DFT results

Crystal & Symmetry & System & Theory & Remark & Result \\
\hline
O vacancy close to the o-Hf0.5Zr0.5O2(100)/a-Al2O3 heterointerface & - & site bonded to 2 Hf and 2 Zr, 2.8 Å on the orthorhombic Hf0.5Zr0.5O2 side of interface 2 & TASK & one site in one model; the same calculation in HSE06 missed its lab check & effective correlation energy U for defect charge q = +1 0.19 eV; effective correlation energy U for defect charge q = 0 1.23 eV; effective correlation energy U for defect charge q = -1 0.30 eV \\
interstitial O in amorphous In-Ga-Zn oxide (In:Ga:Zn = 1:2:1) & - & at a site where it rests at charge 0 as a peroxide ion, with O bonded to Ga at 1.91 Å, Zn at 1.94 Å, and O bonded to Ga at 1.87 Å & r2SCAN & a learned potential made the glass; not checked against measurements, and a related check on crystals missed; a single hole may be bound too weakly; one site in one model; includes a lasting rearrangement of the glass & (2−/−) CTL below the CBM 0.92 eV; (2−/−) CTL above the VBM 0.71 eV \\
the reaction MoCp2Cl2* + Zn* → MoCp2Cl* + ZnCl* on Mo(110) & - & - & harmonic transition-state theory on RPBE//rev-vdW-DF2 & an adsorbate's ring lies on the surface, and has nearly left its metal; the barrier may be far too high, as the path may not begin at the reactant's lowest pose; DFT didn't follow the whole path & log10 of the site-normalized backward rate constant in s⁻¹ at unit coverages, 300 °C -16.2 \\
aqueous oxidation of a corner SiF-Si linkage in an H-terminated 10-atom Si cluster that represents the (111) surface, by the HO2⁻ ion & - & stepwise oxidative pathway, 1 M etchant, 3 added explicit waters & ωB97M-V/SMD//B3LYP-D4 & this method missed its lab check & ΔE_elec(IM), bond not yet cleaved, referenced to separated reactants -55.5 kJ/mol; ZPE-uncorrected electronic energy of TS2 relative to separated reactants, Si-O forming, Si-Si and O-O breaking plus H transfer -22.2 kJ/mol \\
zinc-blende SiGe & F-43m & interstitial Mn, an ordered alloy, charge +1, spin 2, about C3v symmetry, nucleus: Ge with 4 Si at 2.39 to 2.47 Å and 1 Mn at 2.83 Å, 2.83 Å from the atom with the most spin, mean of 3 alike & PBEsol on HSE06 geometries & the isotropic part lacks core polarization & isotropic hyperfine coupling A_iso of the ⁷³Ge nucleus -1.95 MHz; uniaxial part (A∥ − A_iso)/2 of the Ge-73 hyperfine tensor 0.17 MHz \\
surface step H2* + Br* → HBr* + H* over Si-terminated Mo5Si3(110) & - & - & optB88-vdW//rev-vdW-DF2 & not checked against measurements & Δ_rE for separately adsorbed species 1.05 eV \\
Y interstitial in a-Si2N2O & - & defect charge +3, E_F at mid-gap, mean over cells (lowest-energy site in each) & PBEsol on r²SCAN geometries & not checked against measurements; a learned potential made the glass; the guest binds to a flaw of the glass in some cells; this method may prefer other sites & E_sol (ref. bulk Y) -0.06 eV; formation energy with μ_Y set to the energy of an isolated Y atom -4.67 eV \\
amorphous ternary oxide containing indium and zinc in a mole ratio of 5 to 1 & - & O atom (bonded to 4 In; 3.90 Å from the defect) at an O vacancy (charge +2; the missing O was bonded to 4 In; nearest metals In at 2.3 Å, In at 2.7 Å, In at 2.7 Å, In at 2.8 Å and In at 3.4 Å) & HSE06 on r²SCAN geometries & such values missed their lab check; a learned potential made the glass & oxygen-17 quadrupolar coupling C_Q -3.13 MHz \\
reaction AlCpI* → AlI* + (Cp)* on Al/Co-terminated CoAl(110) & - & - & harmonic transition-state theory on optB88-vdW//rev-vdW-DF2 & the same calculation in rev-vdW-DF2 missed its lab check on barriers; an adsorbate's ring lies on the surface, and has nearly left its metal; the program warned about an electronic state & log₁₀ of the forward rate constant k_f (s⁻¹) at 200 °C 7.7; log₁₀ of the forward rate constant k_f (s⁻¹) at 300 °C 8.7; log₁₀ of the forward rate constant k_f (s⁻¹) at 400 °C 9.4 \\
heterostructure of monolayer GaS on polar monolayer CuInP2S6 & - & GaS on the polar layer's Cu-free face, √3×√3 on 1×1 cells twisted by 30°, polar layer strained to fit with its dipole pointing away from the interface & rev-vdW-DF2 & not checked against measurements; this method probably binds layers somewhat too strongly & E_b 15.72 meV/Å^2 \\
(OH + H)/Ge(100)-(2×1) (one pair per dimer, all OH on one side of the row) & - & N atom (in C8H25HfN4; bonded to H, 2 C and Hf) of reacted Hf(NMe2)4 (turned into C8H26HfN4O (with H2O from the slab, on Ge and O)), surface coverage 0.78 nm⁻² & r²SCAN ΔSCF on r²SCAN+rVV10 geometries & not checked against measurements; other products may be lower & N 1s core-level shift with respect to N bound to 2 C and Hf in gas-phase Hf(NMe2)4 1.64 eV; initial-state N 1s binding energy shift (vs. N bound to 2 C and Hf in gaseous TDMAH) 2.17 eV; final-state contribution to the N 1s binding energy shift relative to N bonded to 2 C and Hf in gas-phase Hf(NMe2)4 -0.53 eV \\
gas-phase dissociative electron attachment e⁻ + Ti(OMe)3(OSiMe3) → Ti(OMe)2(OSiMe3) + OCH3⁻ & - & - & ωB97M-V//ωB97X-D3(BJ) & not checked against measurements & thermochemical onset at 0 K 2.42 eV \\